crystal  case  functional  remark  minimum removal energy over the sites sampled, any ligands coming from the surface [eV]
Cl-saturated Ge(111) (one Cl bonded to each top Ge atom) after 9.6 Cl per nm² has been adsorbed  removal of one surface atom as GeCl2(g), surface unit cell of 1.25 nm²  rev-vdW-DF2//r2SCAN+rVV10  not checked against measurements; a rebuilt layer, which a real surface needn't reach; an upper bound  1.21